MnGaO3 (space group P6_3/mmc) / r²SCAN / net magnetic moment: 0.8 μB per atom
CuFe2IO6 (space group R3) / HISS (remark: not the ground state) / net magnetic moment: 1.0 μB per atom
Ir3WO8 (space group Immm) / r2SCAN+rVV10 / net magnetic moment: 0.1 μB per atom
A-type europium(III) oxide (space group P-3m1) / TM / net magnetic moment: 2.4 μB per atom